DFT results

formula & space group & system & method & remark & result & measured \\
\hline
Rb2TlKH4 & Cmmm & - & PET-OMAD-S (machine-learned potential) & without LO-TO splitting & ω_max(Γ) 803 cm-1 & - \\
ordered ZnSe0.5Te0.5 & P4/mmm, No. 123 & - & PET-OMat-S (machine-learned potential) & - & formation enthalpy -0.25 eV per atom & - \\
L12 AlCu3 & Pm-3m & at 3 GPa & PET-OMAD-S (machine-learned potential) & without LO-TO splitting & ω_max(Γ) 305 cm-1 & - \\
Ba6NaCd2In3 & Immm & - & DFT-PBEsol & - & average volume per atom 36.9 Å^3/atom & - \\
Sn4PbS2Se3 & Imm2 & - & hybrid DFT (HSE06) & - & average volume per atom 27.2 Å^3/atom & - \\
InBi & P4/nmm & +1.6% biaxial strain in the (001) plane & WC & - & average v_F 6.714 10⁵ m/s & - \\
SnGeSi4 & P3m1 & -1.6% uniaxial strain along [0001] & SCAN & - & DOS within ~0.4 eV of E_F 0.062 states/eV per atom & - \\
Ag2P & Fm-3m, No. 225 & - & hybrid DFT (HSE06) & - & calculated electronic band gap 0.00 eV & - \\
ilmenite-type NbLiO3 & R-3, No. 148 & (11-20) plane strained biaxially by -1% & M06-SX & - & calculated E_g (direct) 6.189 eV & unstrained NbLiO3 (R3c): smallest direct gap = 3.9 eV (single crystal, 298 K, direct transition) \\
SiC & Imm2 & at 8 GPa & PBEsol on HSE06 bands + spin-orbit coupling & - & direction-averaged μ_e at room temperature 1867 cm² V⁻¹ s⁻¹ & SiC (phase not stated) at ambient pressure: electron mobility = 1000 cm²/(V s) \\
Na2AcYSe4 & P2/m & - & r2SCAN+SOC & doubtful: it includes the strain energy of another functional's geometry & formation enthalpy -1.98 eV per atom & - \\
Bi2Pt2Pd & R-3m, No. 166 & - & hybrid DFT (HSE06) & - & average volume per atom 21.2 Å^3/atom & - \\